formula & space group & case & theory & remark & result \\
\hline
Y3Pd2Al7 & R-3m & +2% uniaxial strain along [0001] & MACE-MPA-0 (machine-learned potential) & - & energy relative to the unstrained structure 3.145 meV per atom; uniaxial tensile stress (negative in compression) 2.613 GPa \\
In$_5$LiS$_4$Se$_4$ & No. 111 & under uniaxial strain of +2% in the [110] direction, other dimensions fixed & r²SCAN & - & energy relative to the unstrained structure 2.179 meV per atom; uniaxial tensile stress (negative in compression) 1.400 GPa \\
CoRb$_2$F$_4$ & No. 139 & under uniaxial strain of +2% in the [110] direction, other dimensions fixed & r²SCAN & doubtful & energy relative to the unstrained structure 1.454 meV per atom \\
wolframite-type NiMoO4 & P2/c & -1% biaxial strain in the (001) plane & SevenNet-l3i5 (machine-learned potential) & - & energy relative to the unstrained structure 1.387 meV per atom; mean in-plane stress σ$_∥$ (positive = tensile) -2.005 GPa \\
Ga$_3$Al$_2$N$_3$As$_2$ & No. 5 & +3% (001) biaxial strain, out-of-plane dimension fixed & GGA-PBEsol & - & energy relative to the unstrained structure 22.74 meV per atom; mean in-plane stress σ$_∥$ (positive = tensile) 7.850 GPa \\
Al4N2PAs & R3m & +3.6% biaxial strain in the (11-20) plane, other dimensions held & PET-OMat-S (machine-learned potential) & - & energy relative to the unstrained structure 31.30 meV per atom; mean in-plane stress σ$_∥$ (positive = tensile) 7.972 GPa \\
Ca2Pt2In & C2/c & +0.5% biaxial strain in the (100) plane & SevenNet-0 (machine-learned potential) & - & energy relative to the unstrained structure 0.221 meV per atom; mean in-plane stress σ$_∥$ (positive = tensile) 0.289 GPa \\
MnCoPtAl & F-43m & +0.5% biaxial strain in the (110) plane & SevenNet-l3i5 (machine-learned potential) & - & energy relative to the unstrained structure 0.417 meV per atom; mean in-plane stress σ$_∥$ (positive = tensile) 0.961 GPa \\